Compound & Symmetry & Theory & Remark & Result \\
\hline
Zr3PdZn2 & P4/mmm & HISS & - & density of states within about 0.2 eV of the Fermi level 0.701 states/eV per atom \\
ZrAuCl$_6$ & P$\bar{1}$, triclinic & MS0 & doubtful: it includes the strain energy of another functional's geometry & energy of formation -1.20 eV/atom \\